Simulation summary

With LAK on r2SCAN geometries, we obtain for an In atom (bonded to 5 O; 3.68 Å from the defect) at an O vacancy holding one H (charge +1; as H on metal; the missing O was bonded to 4 Zn; nearest metals Zn at 1.9 Å, Zn at 2.0 Å, Zn at 2.1 Å, Zn at 2.7 Å and Zn at 3.4 Å) in amorphous In-Zn oxide (In:Zn = 1:3) (remark: such values missed their lab check, which had only other elements; a learned potential made the glass; the sign means little, as η is near 1) a ¹¹⁵In NQCC (C_Q) of -211 MHz.
Calculations on an In atom (bonded to 5 O; 3.65 Å from the defect) at an O vacancy with one H 3.3 Å away (charge -1; as H on metal; the missing O was bonded to 2 Ga and 1 Zn; the metals nearest to the vacant site are Ga at 1.6 Å, In at 2.0 Å, Ga at 2.2 Å, Zn at 3.3 Å and In at 3.7 Å) in In-Ga-Zn oxide (amorphous, 10:1:1 metal atomic ratio) with LAK on r2SCAN geometries (remark: such values missed their lab check, which had only other elements; a learned potential made the glass; it may ionize in a larger cell; metals trap two of the electrons, and in HSE06 such forms are almost never as stable as charge +1; includes a lasting rearrangement of the glass) yield a ¹¹⁵In NQCC (C_Q) of 296 MHz.
Calculations on a Ti interstitial (Ti_i) in diamond-cubic Ge (at the measured lattice, charge +1, spin 3/2, about Td symmetry, nucleus: Ge with 4 Ge at 2.45 Å, 8.49 Å from the atom with the most spin, mean of 12 alike) with HSE06 hybrid DFT (remark: the isotropic part lacks core polarization) yield a ⁷³Ge Fermi contact hyperfine interaction of -0.50 MHz and a b(⁷³Ge) (hyperfine tensor with A∥ = a + 2b) of 0.01 MHz.
Calculations on the recoil ejection of RuCl from the surface of (0001)-oriented ruthenium with 1.3 × 10¹⁴ chlorine atoms/cm² added to its bare surface (kick along the outward normal to the group fragment of 1 Ru and 1 Cl as a whole with ligands that it shared with its neighbours, which has 9 Ru-Ru and 2 Cl-Ru bonds to the surface and whose Ru lies 1.95 Å below the highest atom, 0.76 nm² cell at 0 K, one trajectory after a recoil of 8.844 eV) with r2SCAN molecular dynamics yield a force pulling the fragment of 1 Ru and 1 Cl back (at 15.64 fs) of 3.26 eV/Å, a force pulling the fragment of 1 Ru and 1 Cl back (at 32.31 fs) of 2.63 eV/Å, a force pulling the fragment of 1 Ru and 1 Cl back (at 50.37 fs) of 2.71 eV/Å, a force pulling the fragment of 1 Ru and 1 Cl back (at 71.49 fs) of 2.53 eV/Å, a force pulling the fragment of 1 Ru and 1 Cl back (at 94.24 fs) of 2.29 eV/Å and a force pulling the fragment of 1 Ru and 1 Cl back (at 124.44 fs) of 1.86 eV/Å.
Calculations on the dissociation of aqueous [SnCl2(H2O)] into H⁺ and [SnCl2(OH)]⁻ with r2SCAN-D4/SMD//B3LYP-D4 with 12 explicit outer waters (remark: the same calculation in ωB97M-V/SMD missed its lab check; the method's mean absolute error on like measurements is 2.6 log units) yield a −log Ka at 25 °C of 2.1.
Calculations on a Si dangling bond (backed by two C and one O) with added H near the interface of SiO2 on 3C-SiC(001) (0.8 Å into the 3C-SiC from interface 2) with HISS (remark: one site in one model; a lower structure may be missing; the same calculation in HSE06 missed its lab check) yield a passivation reaction energy (negative if exothermic) exchanging atoms with H2 molecules (Fermi level at mid-gap of 3C-SiC) of -0.50 eV.
Calculations on an intermediate of the gas-phase ligand exchange Ir(hfac)(CO)2 + BH3 → IrH(CO)2 + BH2OC(CF3)(CHC(CF3)(O)) (singlet, with both the old and the new bonds; hfac: hexafluoroacetylacetonate) with ωB97M-V//ωB97X-D3(BJ) (remark: not checked against measurements) yield a ΔH_298 with respect to the isolated reactants of -52.8 kJ/mol.
Calculations on Pd on the C site (Pd_C) in 4H-SiC in P6_3mc (4H polytype, C(h) site, q = 0) with DFT (PBEsol) (remark: from a small supercell, whose images affect the defect strongly) yield a Pd self-force constant along the softest principal axis of 13.1 eV/Å², an intermediate principal on-site spring constant k_mid of palladium of 14.6 eV/Å² and a maximum principal value of the onsite force-constant tensor Φii of the palladium atom of 23.0 eV/Å².
With r2SCAN molecular dynamics, we obtain for one impact of a neutral 35 eV Ar atom on fluorinated monoclinic HfO2(-111) with 18.3 × 10¹⁴ F atoms/cm² (θin = 0°, aimed 0.1 Å from the topmost atom, here F, along a line 0.08 Å from F 1.8 Å above the top and 0.69 Å from Hf in the top level, surface at 0 K, at peak projectile force) (remark: the total energy wasn't well conserved; one trajectory, not a mean) an instantaneous projectile kinetic energy of 10.12 eV.
With DD-r2SCAN, we obtain for La on the Zr site paired with Ta on the Zr site (La_Zr–Ta_Zr) in baddeleyite (ZrO2) (lowest-energy configuration for each charge state) (remark: not checked against measurements) a (−/0) thermodynamic transition level above the valence band edge of 5.13 eV, a pressure coefficient of the (0/-1) transition level relative to the valence band maximum of 16 meV/GPa and a pressure derivative of the (0/-1) level depth below the conduction-band minimum of -14 meV/GPa.
With DD-PBE0 on HSE06 geometries, we obtain for Mn on the Ga site paired with P on the N site (Mn_Ga–P_N) in wurtzite GaN in P6_3mc (charge +1, spin 3/2, about Cs symmetry, nucleus: P with 1 Mn at 2.21 Å and 3 Ga at 2.25 to 2.26 Å, part of the defect, 2.21 Å from the atom with the most spin) a local spin population from Voronoi analysis of -0.142 electrons.
With r2SCAN meta-GGA, we obtain for a Zn atom (neighbours O at 1.98, 2.02 and 2.07 Å; H at 1.67 Å; nearest metal Zn at 2.66 Å; 1.67 Å from the defect) at interstitial H (charge -1; as H on metal; nearest metals Zn at 1.7 Å, Zn at 1.7 Å, In at 3.2 Å, In at 3.2 Å and Zn at 3.5 Å) in In-Ga-Zn oxide (amorphous, 2:1:2 metal atomic ratio) (remark: not checked against measurements; a learned potential made the glass; usually not the lowest form at this charge; without the cell's charged background, about 0.2 eV higher per unit of positive charge; with the core hole its sign may differ) a Zn 1s BE shift (initial state only) vs. mean Zn BE of the defect-free film of 0.23 eV and an initial-state contribution to the Zn 1s binding energy shift, referenced to the same atom with no defect present of 0.38 eV.
With HSE06 hybrid DFT, we obtain for Zn_Hf point defect close to the interface of amorphous HfO2 on amorphous InGa3Zn2O8 (2.5 Å from interface 2 in a-HfO2, coordinated by 6 O) (remark: one site in one model; the glass itself may hold the carrier; includes a wider rearrangement of the stack; involves a charge at which the stack's own anions bond to each other; this method missed its lab check) a vertical trap level ET − EV(a-InGa3Zn2O8) for charge +3 → +2 of 2.46 eV, an E_rel (q: +3 → +2, after the vertical transition) of 1.51 eV, a vertical trap level ET − EV(a-InGa3Zn2O8) for charge +2 → +3 of 0.05 eV, an E_rel (q: +2 → +3, after the vertical transition) of 0.90 eV and a configuration coordinate displacement ΔQ for the +3/+2 transition of 4.8 amu^½ Å.
With r2SCAN meta-GGA, we obtain for Ga on Al's site near the interface of Al2O3 on GaN(0001) (4.9 Å into the amorphous Al2O3 from interface 2, the N face, (000-1), of GaN against Al2O3, at a site bonded to 5 O, Fermi level at the VBM of GaN, against α-Ga and fcc Al) (remark: one site in one model; includes a wider rearrangement of the stack; not checked against measurements) an E_form(q = -1) of 7.60 eV.
Calculations on Si3H8 on Co/Si-terminated CoSi(100) with preadsorbed acac (2.6 nm⁻²) (1.56 nm² cell, acac: acetylacetonate) with r2SCAN+rVV10//rev-vdW-DF2 (remark: the same calculation in rev-vdW-DF2 missed its lab check on clean surfaces; an adsorbate has partly split; it may split as it lands; an adsorbed state may be short-lived; the slab's lower magnetic state isn't used; the clean surface's cell may differ in width) yield a change in adsorption energy relative to the clean surface (positive = weaker binding) of 2.08 eV.
Calculations on the etch step (*N)2(*NH)SiF + HF(g) → (*N)(*NH)SiF2 + *NH (HF breaking the Si-N back bond (to *N), with a neighbouring group of the surface as the proton's relay) on β-Si3N4(0001) with surface group densities of 6.0 nm⁻² for OH and 6.0 nm⁻² for NH (1.50 nm² slab model) with rev-vdW-DF2//r2SCAN+rVV10 (remark: r2SCAN+rVV10 missed its lab check on barriers; a higher saddle may lie on the way; a lower path may exist; the surface is metastable, as it has a lower form) yield an E_act (adsorbed reactants → TS) of 2.23 eV, a transition state energy ETS referenced to the free reactants of 1.65 eV and a reverse barrier height of 1.32 eV.
Calculations on N at the Σ13 (510)[001] symmetric tilt grain boundary in bcc W (interstitial, 3.91 solute atoms per nm²) with PBEsol with spin–orbit coupling + Landauer transport (remark: the same calculation in r2SCAN missed its lab check on pure metals' clean boundaries; the solute changed the boundary's structure; may not be converged) yield an excess specific resistance relative to the clean boundary of 0.677 fΩ m², a resistance–area product (RA) of 1.62 fΩ m², an electron reflection coefficient R (mean) of 56.8 % and an areal Landauer conductance of 0.3509 ×10¹⁵ S/m².
With HSE06 on r2SCAN geometries, we obtain for a single Ge impurity atom in glassy SiOₓ with x = 1.5 (total cell charge 0, mean over cells of the lowest-energy site) (remark: not checked against measurements; the glass is a bond-switching model) a solution energy (atomic Ge reference) of -1.58 eV.
Calculations on AlN with dual cation substitution by Zn (16.7%) and Zr (16.7%) in the layered-hexagonal (h-BN-type) phase, layers held planar (film constrained in plane to the (0001) net of the wurtzite phase, equibiaxial strain +1%, alloy modeled by one Al32Zn8Zr8N48 SQS) with r2SCAN+rVV10 yield an effective coordination number of Al of 3.6, a mean bond length around Al of 1.863 Å, an effective coordination number of Zn of 3.5, a mean bond length around Zn of 1.969 Å, an effective coordination number of Zr of 4.2 and a mean bond length around Zr of 2.055 Å.
Calculations on the reaction Si-H* + SiCl4 → Si-SiCl3* + HCl (ligand exchange on a hydrogen-ended surface) on Si0.5Ge0.5(100)-(2×1), with one H on each dimer atom (1.22 nm² cell) with rev-vdW-DF2//r2SCAN+rVV10 (remark: not checked against measurements; one random arrangement of the alloy) yield an E_ads before reaction (negative = bound) of -0.30 eV, an energy of reaction between isolated reactants and isolated products of 0.35 eV, an energy of the adsorbed products relative to the separated reactants, before desorption of 0.18 eV and a desorption energy E_des (gaseous product) of 0.18 eV.
With PBEsol ΔSCF on HSE06 geometries, we obtain for a Si atom (bonded to 1 B at 2.07 Å and 3 Si at 2.36 to 2.40 Å; bonded to the added B; 0.8 Å into the Si from the interface) at a Si dangling bond (backed by two O and one Si) with B in place of the Si (charge 0; 1.0 Å into the amorphous SiO2 from the interface) in a stack of SiO2 layer on the (110) surface of silicon (remark: atoms' shifts narrowly missed their lab check; one small model of the interface; the frozen core made Si's shifts 12% too large in test molecules) a ΔEB(Si 2p) referenced to the mean EB inside the Si without the defect of -0.14 eV, an initial-state contribution to the Si 2p core-level shift relative to the mean line position inside the defect-free Si of -0.35 eV and a Si 2p XPS shift, screening part (ref. average peak position inside defect-free silicon) of 0.21 eV.
Calculations on a Mn interstitial (Mn_i) in 1T-HfS2 (chemical potentials referenced to the elemental phases) with r2SCAN+rVV10 with HSE06 band edges (remark: a lower state may be missing; not checked against measurements) yield a defect formation energy E^f for a mid-gap Fermi level of -1.71 eV and a ground-state defect charge for EF − EV = Eg/2 of 2 e.
Calculations on Si–Ge scission in SiGe by F⁻(aq) with NH4⁺(aq) (cluster model: Si(GeH3)2(OH)-GeH3) (explicit solvation by 3 extra waters, 1 molar etchant in preassociated form, associative channel) with LC-ωPBE-D3(BJ)/SMD//B3LYP-D4 (remark: this method missed its lab check) yield a Gibbs free energy of the reactant complex relative to the separated reactants at 25 °C of 17.9 kJ/mol, a free energy of intermediate 1 (adduct) at 25 °C with respect to the separated reactants of 44.0 kJ/mol, a Gibbs energy at 25 °C of the second transition state, where the silicon–germanium bond breaks, referenced to infinitely separated reactants of 67.2 kJ/mol, a Gibbs free energy of the second intermediate (bond cleaved, new group on the central atom) relative to the separated reactants at 25 °C of 57.9 kJ/mol, a free energy of the H-transfer transition state TS3 relative to the isolated reactants at 25 °C of 56.7 kJ/mol and a relative Gibbs energy of the post-reaction complex (25 °C, separated reactants as zero) of -42.8 kJ/mol.
With PBEsol on HSE06 geometries, we obtain for Be at a substitutional site (Be_C) in C in Fd-3m (defect charge 0, total spin 1, approximate point group Cs) a total spin population on the Be atoms of 0.20 electrons and a total spin population on the C atoms of 1.80 electrons.
With LAK on r2SCAN+rVV10 geometries, we obtain for 2H-WSe2 (P63/mmc) with Cl on 2.08% of the Se sites (6.7×10²⁰ cm⁻³) (bulk layered crystal, periodic array of neutral dopants, at the undoped r2SCAN+rVV10 lattice, no spin-orbit coupling) (remark: not checked against measurements) a projection of the CBM state onto Cl of 1.5 % and a CBM spin splitting (minority − majority) of 0.016 eV.
Calculations on cubic SrTiO3 (Pm-3m) with Y on 3.7% of the Sr sites (6.2×10²⁰ cm⁻³) (periodic array of neutral dopants, at the undoped r2SCAN lattice, no spin-orbit coupling) with TASK on r2SCAN geometries (remark: not checked against measurements; forms that distort the whole host were lower) yield a height of the Fermi level above the conduction band bottom of 0.103 eV.
Calculations on the reaction Rh(acac)(cod)* → Rh(cyclo[CH2CH2CHCHCH2CHCHCH])(acac)* + H* on Rh(211) precovered with 4.5 Si per nm² (1.78 nm² cell, acac: acetylacetonate, cod: 1,5-cyclooctadiene) with RPBE//rev-vdW-DF2 (remark: the clean surface was searched harder than the layer; it binds differently on the clean surface) yield a ΔΔE_TS (covered − clean, each vs. gas phase) of 1.10 eV.
Calculations on the reaction [Pb(C2H4NO2)(H2O)3]⁺ + C2H4NO2⁻ ⇌ [Pb(C2H4NO2)2] + 3 H2O in aqueous solution (ligand, in any protonation state: glycinate) with ωB97M-V/SMD//B3LYP-D4 with 12 explicit outer waters (remark: this method missed its lab check; the method's mean absolute error on like measurements is 2.5 log units) yield a log10 K_assoc at T = 25 °C of 2.6 and a standard-state reaction Gibbs free energy (25 °C) of -14.7 kJ/mol.
With r2SCAN-D4//ωB97X-D3(BJ), we obtain for the bimolecular gas-phase exchange SnH(CH3)3 + AlH3 → SnH2(CH3)2 + AlH2(CH3) (remark: not checked against measurements) an enthalpy of activation at 298 K (singlet pathway, from separated reactants) of 6.6 kJ/mol.
With r2SCAN with semicore states, we obtain for an O atom (bonded to 3 In and 1 Ga at 1.90 to 2.29 Å) in amorphous oxide of In and Ga in the atomic ratio 1:1 (quenched sample no. 7, free of defects) (remark: such values missed their lab check; a learned potential made the glass) a ¹⁷O quadrupole coupling constant (C_Q) of 2.02 MHz.
Calculations on an O atom (bonded to 3 Ga; 3.60 Å from the defect) at interstitial H (charge -1; as a hydroxyl; nearest metals Ga at 2.3 Å, Ga at 2.5 Å, Ga at 2.7 Å, Ga at 2.8 Å and Ga at 3.0 Å) in amorphous-phase Ga2O3 with LAK on r2SCAN geometries (remark: such values missed their lab check; a learned potential made the glass; metals trap two of the electrons; includes a lasting rearrangement of the glass) yield a ¹⁷O quadrupole coupling constant (C_Q) of 4.87 MHz.
With r2SCAN molecular dynamics, we obtain for one impact of a neutral 25 eV Ar atom on initially bare TiN(100), after 11.2 exchanges per nm² of N for 2 O (0° incidence, line of flight 1.72 Å from an O atom sitting 0.4 Å above the top and 1.61 Å from another O atom sitting 0.2 Å above the top, T_slab = 0 K, depths below the topmost host atom (negative above)) (remark: one trajectory, not a mean) a kinetic energy carried by the projectile 1.2 fs into the trajectory of 25.03 eV, a kinetic energy carried by the projectile 7.1 fs into the trajectory of 24.97 eV, a kinetic energy carried by the projectile 13 fs into the trajectory of 24.36 eV, a kinetic energy carried by the projectile 19 fs into the trajectory of 21.80 eV, a kinetic energy carried by the projectile 26.6 fs into the trajectory of 12.04 eV and a kinetic energy carried by the projectile 29.4 fs into the trajectory of 6.94 eV.